RPBE gives Al4AsP3 (P-43m) an average electronic part of the relative permittivity of 8.323, a long-wavelength index of refraction (isotropic average) of 2.885 and a refractive index difference ne − no of 0.000.